| crystal | symmetry | system | functional | result | experiment |
|---|---|---|---|---|---|
| GeS2 | No. 7 | - | DFT (r2SCAN) | computed largest eigenvalue gap in the neighborhood of the Fermi level 2.814 eV; computed highest occupied to lowest unoccupied eigenvalue gap 2.814 eV | GeS2 (amorphous): optical gap = 3.07 eV |
| MoW2Ta3 | No. 123 | - | BLYP | N(E) within ~0.4 eV of E_F 0.747 states/eV per atom | - |
| GaCo2Ir | No. 216 | substitutional Mn impurity at the Co site (next to 4 Co and 4 Ir), sublattice concentration 1/16 | PBEsol+DMFT | largest long-lived d-shell local moment in the paramagnetic state 3.478 μ_B; highest instantaneous on-site magnetic moment of the d electrons 3.663 μ_B | - |
| GaRh2Sc4(0001) slab | No. 166 | t_film = 21.8 Å | DFT (r2SCAN) | N(E) within ~0.2 eV of E_F 0.532 states/eV per atom | - |